DFT results

Formula & Symmetry & System & Theory & Remark & Result & experiment \\
\hline
A15 V$_3$Pd & - & - & r2SCAN+rVV10 & - & theoretical E$_g$ 0.00 eV & band gap 0 eV (A15, a metal, no gap) \\
K$_5$AuI$_4$ & C2/m & - & PET-OMAD-S (machine-learned potential) & - & minimum optical phonon frequency ω$_{min}$ at the Γ point (imaginary modes negative) 29.94 1/cm & - \\
Zn$_4$SnSb & P4/mmm & - & GGA-PBEsol & - & formation energy per atom 0.14 eV atom⁻¹ & - \\
V$_2$CoSi$_2$ & Immm & - & RPA@r2SCAN & - & formation energy per atom -0.41 eV atom⁻¹ & - \\
ordered Mg$_{0.8}$Zn$_{0.2}$S & R3m & - & HSE & - & formation energy per atom -1.44 eV atom⁻¹ & - \\
B2 CoGa & Pm$\bar{3}$m & - & PBEsol+DMFT & - & largest long-lived d-shell local moment in the paramagnetic state 0.214 Bohr magnetons; maximum short-time (τ = 0) d-shell moment 1.371 Bohr magnetons; mass enhancement m*/m 1.484 & - \\
BaCaAuP & F$\bar{4}$3m & - & HSE & - & theoretical E$_g$ 0.89 eV & - \\
ScCdNi4 & F-43m & on the lattice of ScMnNi4 & GGA-PBEsol & without LO-TO splitting & highest optical phonon frequency at Γ 390 1/cm & - \\
Ti$_6$GaC & R$\bar{3}$ & - & LDA & doubtful: it includes the strain energy of another functional's geometry & formation energy per atom -0.36 eV atom⁻¹ & - \\
KSnS$_3$ & P$\bar{1}$ & - & r2SCAN+D3(BJ)-ATM & - & m$_e$* 0.65 m_0 & - \\
RbTaSCl4 & C2 & - & GGA-PBEsol & - & volume 27.6 Å^3/atom & - \\
KAlSeTe & I212121 & +1.2% uniaxial strain along [010] & HSE & - & theoretical smallest valence-to-conduction band gap at the same k-point 3.362 eV; strain energy per atom 0.556 meV/atom; stress along the uniaxial loading direction (positive for tension) 0.445 GPa & - \\